Calculated properties

At the band alignment in G0W0 (on r2SCAN's bands) level, the (11-1) surface of Cs2HfI4Br2 in C2/m (against: water) (remark: about 0.4 eV less on a face of like energy) shows a conduction-band margin for H₂ generation at pH 7 from one-shot GW of 1.12 eV and a min(HER margin, OER margin) at pH = 7 (G0W0, lowest-energy facet) of 1.12 eV.